First-principles data

Q: What does transition-state theory on rev-vdW-DF2//r2SCAN+rVV10 (no better than guessing on published processes) give for the initial uptake of trichloro(cyclopentadienyl)hafnium with no inhibitor on amorphous WO3 slab model of tungsten native oxide with 4.1 OH/nm² relative to an amorphous SiO2 slab with 4.1 OH/nm² (p_precursor = 10 Pa) (remark: this method missed its lab check on sticking probabilities; first steps on ideal surfaces, not a film's selectivity; one patch of a glass that a learned potential made; the slab has a lower form; this approach missed its lab check on selectivity; uptake on SiO2 may be too low)?
A: The lg of the uptake rate on surface-oxidised W relative to that on SiO2, at 150 °C is 0.6, the lg of the uptake rate on surface-oxidised W relative to that on SiO2, at 250 °C is 0.4 and the lg of the uptake rate on surface-oxidised W relative to that on SiO2, at 350 °C is 0.3.